DFT results

[r2SCAN+rVV10] amorphous SiO2 surface model (OH coverage = 4.1 nm⁻²), band of the Si-O stretch of O bonded to Hf and Si (one mode per cell) at the reacting site before the step O-H* + O-Hf(NEtMe)3* → (O)2Hf(NEtMe)2* + HNEtMe (earlier: Hf(NEtMe)4 binds at O-H and loses NEtMe as HNEtMe), 1.5 nm² per periodic cell (remark: one small patch, and a learned potential made the glass): avg. bond length (stretching bonds) = 1.612 Å, bond-parallel Cartesian force constant k∥ between the two bonded atoms = 26.2 eV/Å², share of the assigned vibration in the band = 46 %
[r2SCAN meta-GGA] c-Si, substitutional B impurity neighboring a substitutional Te impurity, charge 0, Cs but nearly C3v symmetry, atom: the defect's B, with 3 Si and 1 Te as neighbours (remark: a nearby empty level may soften the modes too much): single-atom spring constant k_max along the stiffest direction with all other atoms clamped = 14.3 eV/Å², middle eigenvalue of the on-site force-constant matrix with all other atoms held fixed = 13.7 eV/Å², smallest eigenvalue of the on-site force-constant matrix with all other atoms held fixed = 5.58 eV/Å²
[LAK on r2SCAN geometries] amorphous InGaZnO4 of low density (5.24 g/cm³), O atom (bonded to 1 In and 3 Zn; to 2 In and 2 Zn without the defect; 3.96 Å from the defect) at an O vacancy holding one H (charge +1; as H on metal; the missing O was bonded to 1 In, 1 Ga and 1 Zn; nearest metals Ga at 1.6 Å, Zn at 2.1 Å, In at 2.5 Å, Zn at 3.0 Å and In at 3.6 Å) (remark: such values missed their lab check; a learned potential made the glass): ¹⁷O quadrupolar coupling constant C_Q = -2.91 MHz
[r2SCAN+rVV10] a free-standing (100) film of 8 cation layers cut from tetragonal (P42/nmc) ZrO2, indexed on a 3.6 × 3.6 × 5.2 Å cell, with 3 × (O replaced by 2 F) on each face per 37 Å² cell (remark: not checked against measurements; it may have no barrier to the lower form; only metastable): mean bond length of F bound to 1 cation (at the face with the lower vacuum level) = 1.88 Å, mean Bader charge of F bound to 1 cation (at the face with the lower vacuum level) = -0.65 e, ⟨dM–F⟩ for μ_2-F at the lower-E_vac surface = 2.16 Å, ⟨q_Bader⟩ of F bound to 2 cations at the lower-E_vac surface = -0.76 e, ⟨dM–F⟩ for μ_3-F at the lower-E_vac surface = 2.32 Å, ⟨q_Bader⟩ of F bound to 3 cations at the lower-E_vac surface = -0.77 e
[PBEsol ΔSCF on r2SCAN geometries] m-HfO2, Ti interstitial, charge +4, atom: O with 1 Ti at 1.83 Å and 3 Hf at 2.22 to 2.26 Å, 1.8 Å from the defect (remark: such values missed their lab check): O 1s XPS chemical shift vs. the equivalent site in the defect-free crystal = 1.99 eV, O 1s core-level shift with respect to the site-averaged pristine bulk value = 1.75 eV
[a mean-field microkinetic model on r2SCAN+rVV10//rev-vdW-DF2 (worse than guessing on published processes)] thermal (plasma-free) ALD of Ru on Ru(0001), Ru(tmm)(CO)3 + HCHO chemistry, doses: 10 Pa for 2 s then 100 Pa for 10 s, with 5 s purges, tmm: trimethylenemethane (remark: this model missed its lab check; the model has no sink for the precursor's carbon, so any that stays limits growth; no growth of Ru, with solid C favoured; that may be false, as this functional puts deposition too far uphill; not yet steady): net Ru deposition per ALD cycle at 100 °C = 0.0054 atoms/nm²
[r2SCAN+rVV10] Cl substituting for Cu at the coincidence interface of Al-terminated θ-CuAl2(001) with two sheets of graphene, substituting for Cu 0.9 Å from the interface plane, one solute atom per 1.08 nm², matched at 3:20 surface cells, rotated by 15°, graphene strained by 3.5% and -0.4% (remark: not checked against measurements; an idealized interface, with no sites tried inside the graphene; the solute relaxes over 1 Å off that site): bulk-to-segregation-site energy difference for the solute, substitutional in bulk CuAl2 as reference (negative = exothermic segregation) = -2.43 eV
[PBE0-D3(BJ)//ωB97X-D3(BJ)] gas-phase reaction Al(CH3)3 + cyclo[OSiH2OSiH2] → Al(OSiH2OSiH2CH3)(CH3)2, second reactant: a molecular model of a siloxane ring of two Si; surface modeled: silica (remark: not checked against measurements): enthalpy of the singlet transition state relative to the separated reactants at 298 K = -64.3 kJ mol⁻¹
[PBE0-D3(BJ)//ωB97X-D3(BJ)] gas-phase reaction e + GeFBr3 → GeFBr2 + Br⁺ + 2e (remark: not checked against measurements): 0 K thermochemical threshold energy = 14.88 eV
[r2SCAN+rVV10] gaseous disilane (Si2H6), Si atom (bonded to 3 H and Si; one of 2 alike), free molecule: Si–H bond length = 1.48 Å, d(Si–Si) = 2.34 Å
[HSE06 hybrid DFT] β-Ga2O3, N incorporated on the O sublattice neighboring N incorporated on the O sublattice, charge +1, spin 1/2, on the O site with 3 Ga at a mean 1.87 Å and the O site with 3 Ga at a mean 1.87 Å, about C2h symmetry, nucleus: O with 4 Ga at 1.87 to 2.08 Å, 2.7 Å from the atom with the most spin, mean of 4 alike (remark: this charge is never the stable one): smallest-magnitude principal value of the ¹⁷O hyperfine tensor = 5.48 MHz, intermediate-magnitude principal value of the ¹⁷O hyperfine tensor = -5.55 MHz, principal component of A(¹⁷O) with the largest absolute value = 6.16 MHz, core-polarisation term of the isotropic ¹⁷O HFCC = 2.74 MHz
[HSE06 on r2SCAN+rVV10 geometries] Pca2₁ HfO2 with Y on 3.12% and Ta on 3.12% of the cation sites, zero stress, single Hf30YTaO64 SQS, lowest-energy unconstrained switching path found, 32 f.u. reversed: calculated energy gap (at the transition state) = 5.39 eV
[transition-state theory on rev-vdW-DF2//r2SCAN+rVV10] clean TiN(100) surface, reaction imidazole → N2C3H3* + H* (by N-H scission, with the H going to the surface's N), 10 Pa gas pressure, 1.16 nm² cell (remark: this method missed its lab check on sticking probabilities; its electronic state is in doubt; with estimated vibrations): log10 of the first-order rate constant for reaction of the adsorbed species, in s⁻¹, at 250 °C = 5.2
[r2SCAN+rVV10] polar orthorhombic (Pca21) HfO2 with Ni on 9.38% of the cation sites and compensating vacancies on 4.69% of the O sites, stress-free, one quasi-random Hf29Ni3O61 cell: volume/cation = 32.83 Å3, average anion off-centring along the polar direction, relative to the fluorite sites = 0.240 Å, net spin magnetic moment of the simulation cell, parallel initial spins = 6 μB
[r2SCAN+rVV10] β-Si3N4 (0001) facet functionalized with NH2 at 6.0/nm² and NH at 6.0/nm², surface N atom (bonded to H and Si, and to Zr of the adsorbate; accepting an H bond from N; 0.1 Å above the adsorbate-free surface's top heavy atom) beside the adsorbed product of the step N-H* + Zr(NMe2)4 → N-Zr(NMe2)3* + HNMe2, coverage 0.67 × 10¹⁴ cm⁻² (remark: the product may have lower forms): N–H bond length = 1.01 Å, N–Si bond length = 1.70 Å, d(N–Zr_ads) = 2.14 Å, acceptor···H separation in the H bond accepted from N–H = 2.23 Å
[r2SCAN+rVV10 on r2SCAN geometries] an extra Sc atom in amorphous SiO2, mean over cells' lowest sites (remark: not checked against measurements; a learned potential made the glass): trap level Et − Ev (3+/2+) = 1.72 eV, trap level Et − Ev (2+/+) = 2.19 eV, trap level Et − Ev (+/0) = 4.48 eV
[HSE06 on r2SCAN geometries] amorphous 2:1:2 indium-gallium-zinc oxide, O atom (neighbours Ga at 1.86 Å (which has 3 O), Zn at 2.12 Å (5 O), In at 2.20 Å (5 O), In at 2.20 Å (6 O); 2.69 Å from the defect) at an O vacancy (charge +1; the missing O was bonded to 2 Ga and 1 Zn; nearest metals Ga at 1.6 Å, Ga at 1.9 Å, Zn at 2.1 Å, Zn at 3.0 Å and In at 3.2 Å) (remark: not checked against measurements; a learned potential made the glass; this form is never the stable one in HSE06): Fermi contact coupling A_iso of ¹⁷O = -43.9 MHz, smallest-magnitude principal value of the ¹⁷O hyperfine tensor = -34.9 MHz, intermediate-magnitude principal value of the ¹⁷O hyperfine tensor = -35.3 MHz, ¹⁷O hyperfine coupling Azz (largest-magnitude principal value) = -61.4 MHz
[r2SCAN+rVV10//rev-vdW-DF2] the reaction Al(C2H5)Cl* → Al(C2H5)* + Cl* on Al/Rh-terminated RhAl(110) (remark: this method puts whole depositions too far uphill): ΔEr (each adsorbed species calculated separately) = -0.12 eV
[rev-vdW-DF2] H absorbed interstitially just under the Al-terminated (001) surface of CuAl2 (θ phase), weakest-bound H at 9.6 atoms/nm² (7/cell), most stable site at 2.15–5 Å depth, others still adsorbed: z(H) − z(top atoms of clean surface) = -4.63 Å, nearest-neighbor H–Al distance = 1.65 Å, r(H···H) to the closest other H in the layer = 5.67 Å, Bader charge on H = -0.88 e
[rev-vdW-DF2] HfCl4 adsorbate on the clean (100) surface of nickel, adsorbed as the whole molecule, 1.04 per square nanometre (remark: the same calculation in r2SCAN+rVV10 missed its lab check): energy of adsorption, negative when adsorption is favorable = -2.42 eV
[HSE06 hybrid DFT] HfZrO4 [Pc, #7], C incorporated on the O sublattice neighboring the O vacancy, polar orthorhombic phase, Hf and Zr in alternate (001) planes, charge +3, spin 1/2, on the O site with 1 Hf and 2 Zr at a mean 2.11 Å and the O site with 2 Hf and 1 Zr at a mean 2.11 Å, about C1 symmetry, nucleus: Zr with 6 O at 2.04 to 2.28 Å and 1 C at 2.27 Å, 2.27 Å from the atom with the most spin: Nf↑ − Nf↓ in the atom's PAW sphere = 0.001 electrons
[r2SCAN+rVV10] pseudomorphic Pt/Al(110): biaxial misfit strain relative to the film's own fcc (110) plane (tensile positive) = 1.6 %
[r2SCAN on r2SCAN+rVV10 geometries] pristine NiSi(010) in the Pnma setting with b as the smallest lattice parameter, Ru atom (in C10H10Ru; bonded to H and 9 C, and to Si of the surface) of reacted RuCp2 (rearranged), coverage 0.89 × 10¹⁴ cm⁻² (remark: the thin slab distorts; the surface is metastable, as it has a lower form; other products may be lower): ground-state q_Bader(Ru) = 0.55 e, net Bader charge of the core-ionized ruthenium atom, core-hole charge included = 0.22 e, adsorbate Bader electron gain in the core-hole state (overstates charge transfer) = 0.91
[RPBE//rev-vdW-DF2] B–O bond cleavage in adsorbed BO on Ir(111), leaving B* and O* (remark: not checked against measurements): ΔEr (each adsorbed species calculated separately) = 1.36 eV